Simulation summary

Ba2SiO2S2(010) surface (space group P21/m, monoclinic), 12.1 Å thick film
functional: r²SCAN
CBM depth below vacuum: 1.9 eV

In5PAs2Sb2 (space group Imm2, orthorhombic)
functional: r²SCAN+SOC
enthalpy of formation: -0.3 eV per atom